Computed values

PBEsol+D3(BJ) predicts that a neutral H interstitial defect (H_i) in ordered BaI0.25Cl1.75 (No. 6) (calculated in a cell of 24 atoms) (remark: doubtful: differences from other cells or methods may come from unequal k-meshes, smearings or other settings) has a largest spin moment on one atom of 0.488 μB. r²SCAN gives Sb substituting for Se in MnSe2O6 (P21/c) (25% Sb) a largest spin moment on one atom of 2.784 μB.